According to rev-vdW-DF2, CH3CH2O* on CO-precovered Ir(111), 7.8 CO nm⁻² (1.03 nm² of surface per periodic cell) has a shortest O–Ir bond length between adsorbate and surface of 1.99 Å, a longest carbon-hydrogen bond length in the adsorbate of 1.13 Å, a C–C bond distance in the adsorbate of 1.52 Å and a C–O bond length in the adsorbate of 1.40 Å.

According to harmonic transition-state theory on optB88-vdW//rev-vdW-DF2, the surface reaction CH3CH2I_ads → CH3CHI_ads + H_ads on Ru(0001) with 4.9 × 10¹⁴ cm⁻² of preadsorbed C2H5 (1.02 nm² of surface per periodic cell) (remark: the same calculation in rev-vdW-DF2 missed its lab check on clean surfaces' barriers; the layer has a lower arrangement that the search missed; the barrier may be too high, as the path starts above the reactants' lowest state; the layer rearranges into a higher form than its reference, and a lower one may exist; the search may have missed a lower arrangement of the layer; may be too fast, as any rise to the separated fragments isn't counted; a reactant or product has no intact minimum) has a decadic logarithm of the forward rate coefficient in s⁻¹ at 200 °C of -2.3, a decadic logarithm of the forward rate coefficient in s⁻¹ at 300 °C of 0.3, a decadic logarithm of the forward rate coefficient in s⁻¹ at 400 °C of 2.1 and a base-10 logarithm of the reaction probability per incident gas molecule at 300 °C, if not blocked by the layer of -8.5.